Simulation summary

compound; space group; case; method; remark; result; experimental value
Cu3PS4; Pmn2_1; neutral H interstitial, periodic cell with 32 atoms; PBEsol; doubtful; "total spin moment per cell 0.406 Bohr magnetons; largest local magnetic moment (spin contribution) 0.056 Bohr magnetons"; -
BP; I-4m2; +1.5% biaxial strain in the (001) plane; PBE; -; "calculated largest gap near EF 0.993 eV; calculated HOMO-LUMO gap 0.993 eV"; unstrained BP (zincblende, F-43m): band gap = 2.1 eV (300 K)
AlPO4; P2_1; (001) surface plane, thickness t = 9.0 Å; HSE06; -; ionization potential (IP) 9.08 eV; -
SiGe; Cm; Ge-site Pb (site 2 of 7), site fraction 1/21; PBE; -; "lattice parameter along the a axis 6.904 Å; unit-cell edge length b 3.986 Å; unit-cell parameter c 22.93 Å; ⟨d⟩ from the doped site to its 4 NNs 2.636 Å; relative change in mean atomic volume 1.489 %"; -
NdMn6Si6; P6/mmm; -; MACE-MPA-0 (machine-learned potential); -; E_form -0.41 eV atom⁻¹; -
InGa5As6; Pm; -; MACE-MPA-0 (machine-learned potential); -; bulk modulus K 59 GPa; -
NiAs-type ZrTe; P63/mmc; (11-20) surface, 3.7 Å film; LDA; -; workfunction 3.85 eV; -
ZrVF6; I4/mmm; neutral native F interstitial, periodic cell with 32 atoms; r²SCAN; -; "calculated largest gap near EF 1.868 eV; calculated HOMO-LUMO gap 0.000 eV"; -
SiGeO4; C2221; -; PBE; -; cell volume per atom 15.3 Å3/atom; -
Ga2O3; -; slab cut parallel to the (0001) plane, thickness ~9 Å, In replacing the outermost Ga atoms; PBE; -; ionization potential (IP) 5.39 eV; -
MoCrSi4; C2/m; -; LDA; -; DOS near EF (about ±0.4 eV) 0.166 states/eV per atom; -
ThSb2; P4/nmm; (100) surface plane, thickness t = 10.9 Å; r²SCAN; -; workfunction 4.17 eV; -
Sn2SSe3; Pm; free-standing 2D crystal, thickness of 3 layers; HSE06; doubtful; ionization potential (IP) 6.60 eV; -
Li2CrF6; P42/mnm; Fe substituting for Cr, 1 in 4; PBEsol; -; "lattice parameter along the a axis 4.575 Å; unit-cell parameter c 8.878 Å; ⟨d⟩ from the doped site to its 6 NNs 1.870 Å; relative change in mean atomic volume 0.313 %"; -
LiSbF2Br2; Pmn2_1; (100) surface plane, thickness t = 3.9 Å; PBE0@PBE; -; calculated energy band gap 4.84 eV; -
β-Ge3N4; P63/m; (0001) surface, 4.7 Å film; PBE0@PBE; -; calculated direct gap Eg,dir 2.109 eV; -
Sn2PtS3Se3; -; neutral Se-site vacancy (site 1 of 3) in a sheet, periodic cell with 27 atoms; PBEsol; doubtful; ionization potential (IP) 5.26 eV; -
diamond-cubic Ge; -; (111) surface plane, hydrogen-terminated film, 13.1 Å thick; LDA; -; ionization potential (IP) 3.95 eV; -
Cs3Rb3Cl3IBr2; Cmm2; -; r²SCAN; -; average electron effective mass 0.34 m_0; -
Hf3ZrTi2N6; P-1; Nb substituting for Ti, 1 in 4; PBEsol; -; ΔE_sub 1.23 eV; -
LiNS3; R-3c; -; HSE06; -; calculated energy band gap 0.00 eV; -
HfNBr; -; neutral Hf vacancy in a sheet, 24-atom cell, from the pure elements; PBEsol; -; formation energy E_f 12.62 eV; -
Al6As2PSb3; Cm; (010) surface plane, thickness t = 6.2 Å; PBEsol; doubtful; workfunction 5.10 eV; -
HfZrO4; P-4m2; Zr-site Bi, site fraction 1/4; SevenNet-l3i5 (machine-learned potential); -; ΔE_sub 7.43 eV; -
CsRb3H4; Pm-3m; neutral native Rb interstitial, pure-element reservoirs, 32-atom supercell; SCAN; doubtful: it includes the strain energy of another functional's geometry; formation energy E_f 2.32 eV; -
Ti2NbN3; I4/mmm; (001) surface plane, thickness t = 6.4 Å; PBE; -; workfunction 3.02 eV; -
K2NiF4; I4/mmm; Ni-site Cr, site fraction 1/4; PBE; doubtful: the moment doesn't fit the electron count, so bands are partly filled on this k-mesh; "total spin moment per cell 1.822 Bohr magnetons; largest local magnetic moment (spin contribution) 3.040 Bohr magnetons"; -
Ga3As2Sb; Imm2; (010) surface plane, thickness t = 18.5 Å; BLYP+D3(BJ); -; ionization potential (IP) 4.20 eV; -
PbCl2-type BaBr2; -; Br-site Se (3-fold site), site fraction 1/16; HSE06@PBE; -; "calculated largest gap near EF 2.754 eV; calculated HOMO-LUMO gap 1.689 eV; total spin moment per cell 1 Bohr magnetons; largest local magnetic moment (spin contribution) 0.345 Bohr magnetons"; -
CoCuSi4; R-3m; (11-20) surface plane, thickness t = 5.8 Å; BLYP; doubtful: it includes the strain energy of another functional's geometry; surface energy σ 0.65 J/m^2; -
SiGe15; P3m1; Ge-site Bi (site 2 of 15), Bi doping level: 6.67%; PBE+rVV10L; -; calculated HOMO-LUMO gap 0.000 eV; -
SnBiSbTe4; R3m; neutral Bi-on-Sn antisite, 28-atom cell; r2SCAN+rVV10; -; "calculated largest gap near EF 0.318 eV; calculated HOMO-LUMO gap 0.000 eV"; -